DFT results

Crystal, Space group, System, Method, Result
Al3Ga3Sb2As4, Pm, 1 + 1 superlattice, PET-OMAD-S (machine-learned potential), shear modulus (Hill average) 32.84 GPa; Young's modulus (Hill average) 83.00 GPa
Hg2Zn2TeSSe2, R3m, 1 + 1 superlattice, SevenNet-l3i5 (machine-learned potential), shear modulus (Hill average) 14.65 GPa; Young's modulus (Hill average) 39.61 GPa; elastic constant C11 63.97 GPa; elastic constant C12 31.94 GPa; elastic constant C13 32.84 GPa; elastic constant C33 81.52 GPa
W6ReMo, #10, 1 + 1 superlattice, PET-OMAD-S (machine-learned potential), shear modulus (Hill average) 112.0 GPa; Young's modulus (Hill average) 298.8 GPa
RuRhCoNi, Pc, 2 + 2 superlattice, PET-OMat-S (machine-learned potential), shear modulus (Hill average) 105.4 GPa; Young's modulus (Hill average) 272.7 GPa; Poisson's ratio (Hill average) 0.293; longitudinal speed of sound in a polycrystal 5.833 km/s; transverse speed of sound in a polycrystal 3.154 km/s; elastic Debye temperature 450.4 K
Cd3ZnS2TeSe, #6, 1 + 1 superlattice, PET-MAD-S 1.6 (machine-learned potential), shear modulus (Hill average) 17.27 GPa; Young's modulus (Hill average) 46.56 GPa; highest zone-centre vibration of the computed cell 272.2 cm⁻¹; Poisson's ratio (Hill average) 0.348; longitudinal speed of sound in a polycrystal 3.780 km/s; transverse speed of sound in a polycrystal 1.823 km/s
Al3Ga3P4As2, #8, 1 + 1 superlattice, GFN1-xTB (tight binding), shear modulus (Hill average) 34.63 GPa; Young's modulus (Hill average) 87.59 GPa; highest zone-centre vibration of the computed cell 391.8 cm⁻¹; Poisson's ratio (Hill average) 0.265; Vickers hardness (empirical estimate) 5.229 GPa; longitudinal speed of sound in a polycrystal 5.540 km/s
NiPd, #164, 2 + 2 superlattice, PET-OMat-S (machine-learned potential), shear modulus (Hill average) 50.70 GPa; Young's modulus (Hill average) 138.8 GPa; Poisson's ratio (Hill average) 0.369; longitudinal speed of sound in a polycrystal 4.860 km/s; transverse speed of sound in a polycrystal 2.216 km/s; elastic Debye temperature 314.1 K
AlInGaP3, #6, 1 + 1 superlattice, MACE-MPA-0 (machine-learned potential), shear modulus (Hill average) 39.96 GPa; Young's modulus (Hill average) 103.3 GPa
Sc2AlGaN4, #8, 1 + 1 superlattice, SevenNet-0 (machine-learned potential), shear modulus (Hill average) 119.9 GPa; Young's modulus (Hill average) 303.1 GPa; highest zone-centre vibration of the computed cell 712.5 cm⁻¹
Ag3Au3InSn, #187, 1 + 1 superlattice, PET-OMAD-S (machine-learned potential), shear modulus (Hill average) 20.24 GPa; Young's modulus (Hill average) 57.08 GPa; elastic constant C11 124.0 GPa; elastic constant C12 92.79 GPa; elastic constant C13 94.81 GPa; elastic constant C33 148.9 GPa
SnCdSeS, R-3m, 2 + 2 superlattice, PET-OMat-S (machine-learned potential), shear modulus (Hill average) 23.12 GPa; Young's modulus (Hill average) 61.01 GPa; elastic constant C11 87.92 GPa; elastic constant C12 43.13 GPa; elastic constant C13 39.86 GPa; elastic constant C33 84.87 GPa
Pb3CdTe2Se2, #11, 2 + 2 superlattice, MACE-MPA-0 (machine-learned potential), shear modulus (Hill average) 16.77 GPa; Young's modulus (Hill average) 43.86 GPa; Poisson's ratio (Hill average) 0.308; longitudinal speed of sound in a polycrystal 2.809 km/s; transverse speed of sound in a polycrystal 1.480 km/s; elastic Debye temperature 156.6 K
K2PtSeS, #47, 1 + 1 superlattice, PET-MAD-S 1.6 (machine-learned potential), shear modulus (Hill average) 19.98 GPa; Young's modulus (Hill average) 50.11 GPa; Poisson's ratio (Hill average) 0.254; longitudinal speed of sound in a polycrystal 3.491 km/s; transverse speed of sound in a polycrystal 2.005 km/s; elastic Debye temperature 224.7 K
Tl2Al2SSe3, #156, -, PET-OMAD-S+D3(BJ) (machine-learned potential), shear modulus (Hill average) 18.44 GPa; Young's modulus (Hill average) 48.16 GPa; elastic constant C11 75.43 GPa; elastic constant C12 30.56 GPa; elastic constant C13 24.71 GPa; elastic constant C33 63.41 GPa
Li2NbBiO6, #148, 1 + 1 superlattice, SevenNet-0 (machine-learned potential), shear modulus (Hill average) 57.96 GPa; Young's modulus (Hill average) 144.0 GPa; highest zone-centre vibration of the computed cell 694.8 cm⁻¹; Poisson's ratio (Hill average) 0.242; longitudinal speed of sound in a polycrystal 5.413 km/s; transverse speed of sound in a polycrystal 3.156 km/s
CuAu-ordered GaAs0.5P0.5, -, 1 + 1 superlattice, PET-OMat-S+D3(BJ) (machine-learned potential), shear modulus (Hill average) 44.08 GPa; Young's modulus (Hill average) 110.6 GPa; Poisson's ratio (Hill average) 0.254; Vickers hardness (empirical estimate) 6.656 GPa; longitudinal speed of sound in a polycrystal 5.315 km/s; transverse speed of sound in a polycrystal 3.051 km/s
V3Mn3Pb2, #187, -, PET-OMat-S (machine-learned potential), shear modulus (Hill average) 50.05 GPa; Young's modulus (Hill average) 127.5 GPa; elastic constant C11 132.3 GPa; elastic constant C12 54.27 GPa; elastic constant C13 67.65 GPa; elastic constant C33 234.3 GPa
Ag3Au3In2, #187, -, PET-OMAD-S (machine-learned potential), shear modulus (Hill average) 24.32 GPa; Young's modulus (Hill average) 68.01 GPa; elastic constant C11 136.2 GPa; elastic constant C12 99.03 GPa; elastic constant C13 94.32 GPa; elastic constant C33 158.1 GPa
Al3PSbAs, Pmm2, 1 + 1 superlattice, MACE-MPA-0 (machine-learned potential), shear modulus (Hill average) 34.42 GPa; Young's modulus (Hill average) 89.35 GPa; Poisson's ratio (Hill average) 0.298; Vickers hardness (empirical estimate) 5.197 GPa; longitudinal speed of sound in a polycrystal 5.818 km/s; transverse speed of sound in a polycrystal 3.120 km/s
Ti2Zr2SiGe, Amm2, 1 + 1 superlattice, PET-OMAD-S (machine-learned potential), shear modulus (Hill average) 65.01 GPa; Young's modulus (Hill average) 164.9 GPa; highest zone-centre vibration of the computed cell 388.4 cm⁻¹
TaTiNb2C2, #156, 1 + 1 superlattice, PET-OMat-S (machine-learned potential), shear modulus (Hill average) 79.64 GPa; Young's modulus (Hill average) 210.2 GPa; elastic constant C11 374.1 GPa; elastic constant C12 103.3 GPa; elastic constant C13 105.4 GPa; elastic constant C33 370.8 GPa
VGeSi, #22, -, SevenNet-l3i5 (machine-learned potential), shear modulus (Hill average) 78.23 GPa; Young's modulus (Hill average) 203.8 GPa; highest zone-centre vibration of the computed cell 391.7 cm⁻¹
Zn4TeSeS2, #8, 1 + 1 superlattice, Stillinger-Weber (force field), shear modulus (Hill average) 35.39 GPa; Young's modulus (Hill average) 93.31 GPa; highest zone-centre vibration of the computed cell 431.4 cm⁻¹; Poisson's ratio (Hill average) 0.318; longitudinal speed of sound in a polycrystal 5.247 km/s; transverse speed of sound in a polycrystal 2.709 km/s
ordered RhSi0.5Ge0.5, #14, 2 + 2 superlattice, SevenNet-0 (machine-learned potential), shear modulus (Hill average) 32.60 GPa; Young's modulus (Hill average) 90.36 GPa; Poisson's ratio (Hill average) 0.386; longitudinal speed of sound in a polycrystal 4.515 km/s; transverse speed of sound in a polycrystal 1.945 km/s; elastic Debye temperature 266.7 K
HfSSe, #156, -, PET-MAD-S 1.6+D3(BJ) (machine-learned potential), shear modulus (Hill average) 22.13 GPa; Young's modulus (Hill average) 54.72 GPa; elastic constant C11 128.7 GPa; elastic constant C12 25.96 GPa; elastic constant C13 8.74 GPa; elastic constant C33 33.98 GPa
zinc-blende Si0.5Ge0.5, #216, 1 + 1 superlattice, LAK, shear modulus (Hill average) 65.43 GPa; Young's modulus (Hill average) 154.5 GPa
MnCoAs2P2, #10, 1 + 1 superlattice, SevenNet-0 (machine-learned potential), shear modulus (Hill average) 45.07 GPa; Young's modulus (Hill average) 124.0 GPa; highest zone-centre vibration of the computed cell 363.3 cm⁻¹; Poisson's ratio (Hill average) 0.376; longitudinal speed of sound in a polycrystal 6.028 km/s; transverse speed of sound in a polycrystal 2.685 km/s
Li2Cu2TiS4, #8, 2 + 2 superlattice, PET-OMAD-S (machine-learned potential), shear modulus (Hill average) 22.37 GPa; Young's modulus (Hill average) 58.36 GPa; Poisson's ratio (Hill average) 0.305; longitudinal speed of sound in a polycrystal 4.936 km/s; transverse speed of sound in a polycrystal 2.616 km/s; elastic Debye temperature 332.8 K
Co6NiPd, #31, 2 + 2 superlattice, EAM (force field), shear modulus (Hill average) 59.34 GPa; Young's modulus (Hill average) 160.3 GPa; Poisson's ratio (Hill average) 0.351; longitudinal speed of sound in a polycrystal 5.290 km/s; transverse speed of sound in a polycrystal 2.535 km/s; elastic Debye temperature 374.2 K
Na6ZnAl2, #12, -, SevenNet-l3i5 (machine-learned potential), shear modulus (Hill average) 6.67 GPa; Young's modulus (Hill average) 17.80 GPa; highest zone-centre vibration of the computed cell 268.3 cm⁻¹; Poisson's ratio (Hill average) 0.334; longitudinal speed of sound in a polycrystal 3.956 km/s; transverse speed of sound in a polycrystal 1.973 km/s
Re6GaIr, P4/mmm, 1 + 1 superlattice, PET-OMat-S (machine-learned potential), shear modulus (Hill average) 67.74 GPa; Young's modulus (Hill average) 188.6 GPa; Poisson's ratio (Hill average) 0.392; longitudinal speed of sound in a polycrystal 4.458 km/s; transverse speed of sound in a polycrystal 1.879 km/s; elastic Debye temperature 257.0 K
AlInGa2N2As2, #6, 1 + 1 superlattice, MACE-MPA-0 (machine-learned potential), shear modulus (Hill average) 32.94 GPa; Young's modulus (Hill average) 86.29 GPa